DFT results

At the PBEsol+U+SOC level, a (100) slab of PrRh2Si2 (I4/mmm, No. 139) (4.0 Å film) shows a mean density of states in a window of roughly ±0.2 eV centred on EF of 0.729 states/eV per atom, a highest spin magnetic moment among all atomic sites of 1.918 μ_B and a maximum magnitude of the site-projected orbital moment of 0.981 μ_B.
According to DFT (PBEsol), a (100) thin film of YPdAs (about 14 Å thick (on the ordered crystal's own axes), with Sc for the outermost Y) has a mean NN distance of 2.644 angstrom, a height difference Δz between the highest and lowest atoms of 12.54 angstrom and a first-neighbor distance from a substitutional site to the film's host atoms of 2.555 angstrom.
According to SevenNet-l3i5 (machine-learned potential), the (11-20) surface of V2CGe (R3m) (5.9 Å film) has a surface energy γ of 2.22 J m-2.
At the r2SCAN+SOC level, Ca2Ag (I4/mmm, No. 139) shows a mean density of states in a window of roughly ±0.4 eV centred on EF of 0.794 states/eV per atom.
According to HSE06 hybrid DFT, a (101) thin film of Sc5Cu4Al (about 13 Å thick ({510} on the underlying cubic axes), with Pd for the outermost Cu) has a mean density of states in a window of roughly ±0.2 eV centred on EF of 0.449 states/eV per atom, a spin polarization P close to the Fermi level of 5.99 % and a highest spin magnetic moment among all atomic sites of 0.293 μ_B.
At the r2SCAN+D3(BJ) level, a sheet of HfSSe (C2/c) (1 layer) shows an EA of 4.97 eV.
According to rVV10, a sheet of CoSb2O3Br2 (P-1) (2 layers) (remark: not the ground state) has a VBM depth below vacuum of 5.48 eV.
At the SG4 level, a (110) slab of ScRhCuAl (F-43m, No. 216) (8.7 Å film) (remark: doubtful: it includes the strain energy of another functional's geometry) shows a surface energy γ of 1.58 J m-2.